With BEEF-vdW on rescaled rev-vdW-DF2 geometries, we obtain for Mg in place of one Si atom in the top plane of the Si-terminated PtSi(011) surface (axes b < a < c) (remark: the same calculation in rev-vdW-DF2 missed its lab check on pure metals) an energy to replace one silicon atom with magnesium using the elemental solids as reservoirs of -0.79 eV and a segregation energy E_seg with respect to the same type of site at a depth of 5.1 Å (negative if this site is favoured) of -0.31 eV. Calculations on dissociative electron attachment to gas-phase CoFCl₂ yielding CoCl₂⁻ + F with B2GP-PLYP-D3(BJ)//ωB97X-D3(BJ) (remark: not checked against measurements; spin-contaminated) yield a thermodynamic energy threshold E_thr at 0 K of -0.07 eV. Calculations on the elementary step CH₃N(CH₃)CH₂C(CH₃)O* + O* → CH₃N(CH₃)CH₂C(CH₂)O* + OH* on Cu(111) with r²SCAN+rVV10//rev-vdW-DF2 (remark: not checked against measurements) yield an energy of reaction with all species adsorbed separately of -0.63 eV. With ωB97M-V//ωB97X-D3(BJ), we obtain for the gas-phase reaction e + PCl₂Br → PClBr + Cl⁺ + 2e (remark: not checked against measurements) a thermodynamic energy threshold E_thr at 0 K of 16.28 eV. With DFT-HSE06, we obtain for a Zn monovacancy complexed with Mg at the Zn position in B4 zinc monoxide (q = +1, S = 3/2, approximate Cs symmetry) a net unpaired spin on all magnesium atoms combined of 0.00 electrons, a net unpaired spin on all oxygen atoms combined of 2.95 electrons and a net unpaired spin on all zinc atoms combined of 0.06 electrons. Calculations on the elementary step BH₂I* + * → BHI* + H* on Mo(321) with optB88-vdW//rev-vdW-DF2 (remark: not checked against measurements) yield an energy of reaction with all species adsorbed separately of 0.10 eV. Calculations on zinc blende AlN with Zn on 12.5% of the cation sites and Zr on 12.5% of the cation sites (stress-free, one quasi-random Al36Zn6Zr6N48 cell) with DFT-r2SCAN (remark: not checked against measurements) yield an energy relative to the wurtzite-type (B4) structure of 31.4 meV per formula unit. Calculations on a Ga atom (bonded to 4 O; 3.75 Å from the defect) at an O vacancy (charge +2; the missing O was bonded to 3 In and 1 Zn; nearest metals In at 2.2 Å, In at 2.2 Å, In at 2.4 Å, Zn at 2.9 Å and In at 3.6 Å) in amorphous phase of In-Ga-Zn-O with 2:1:1 cation stoichiometry with LAK on r²SCAN geometries (remark: such values missed their lab check; a learned potential made the glass; includes a lasting rearrangement of the glass) yield a ⁷¹Ga quadrupolar coupling constant C_Q of -8.6 MHz.